Computed values

## tetragonal AlIr2Mo in P4/mmm, #123
HSE results
volume per atom: 13.9 Å³ per atom

## rhombohedral HfMgF6 in R-3, #148
DFT-LDA results
volume per atom: 15.0 Å³ per atom

## trigonal VWS3Se in P3m1, #156, +1% biaxial strain in the (0001) plane
r2SCAN+D3(BJ) results
volume per atom: 18.6 Å³ per atom

## orthorhombic Pd3CuW2 in Pmm2, #25
r2SCAN+SOC results
volume per atom: 14.4 Å³ per atom

## hexagonal Rh3Ta4 in P6/mmm, #191
TPSS results
volume per atom: 16.2 Å³ per atom

## half-Heusler IrZrSb, -3.6% biaxial strain in the (001) plane
PET-OMat-S+D3(BJ) (machine-learned potential) results
volume per atom: 20.0 Å³ per atom

## orthorhombic TiZrB4 in Immm, #71
MS-B86bl results
volume per atom: 9.5 Å³ per atom

## tetragonal Tl2CuAgS4 in I-42m, #121, +3.6% biaxial strain in the (001) plane
HSE results
volume per atom: 24.4 Å³ per atom

## Sc2SbBi in P63/mmc
DFT-LDA results
volume per atom: 24.8 Å³ per atom

## hexagonal CuHfP in P-6m2, #187
r²SCAN results
volume per atom: 14.7 Å³ per atom

## orthorhombic GeSi7 in Pmm2, #25
GAM results
volume per atom: 20.3 Å³ per atom

## Sc2HfRu3Si3 in Amm2
mBEEF results
volume per atom: 15.2 Å³ per atom